Within r2SCAN, TiAl2Si (space group I-4m2) is found to have a total magnetic moment per atom of 0.0 μB per atom.

the scandium aluminum nitride Sc2AlN (space group C2/c, #15) was studied in r2SCAN, where its modulus of elasticity in shear equals 83 GPa and its modulus of elasticity equals 198 GPa.

Interstitial H in TaRu3 (space group P-6m2) was studied in r2SCAN, where its interstitial hydrogen binding energy equals 0.07 eV, its volume occupied by a single inserted H atom equals 1.9 Å³ and its change in total magnetic moment of the cell on adding one H atom equals 0.00 μB.

Within r2SCAN, interstitial helium in Zr6ON (space group R32, #155) is found to have an interstitial helium binding energy of -2.36 eV, a volume occupied by a single inserted He atom of 5.9 Å³ and a change in total magnetic moment of the cell on adding one He atom of 0.00 μB.

Within r2SCANh, the barium calcium tin oxide Ba7CaSn12O32 (space group Cm, #8) is found to have a ΔHf of -2.3 eV/atom.

Within r2SCAN, interstitial chlorine in orthorhombic V2C (remark: with one C atom pushed out of its site) is found to have a volume occupied by a single inserted Cl atom of 13.3 Å³.

ZnB2C8N8 (space group P-3m1, #164) was studied in HSE06, where its theoretical energy band gap equals 7.3 eV.

Within r2SCAN+rVV10, the lutetium beryllium germanide LuBeGe (space group P-6m2, #187) is found to have an atomic volume of 17 Å3/atom.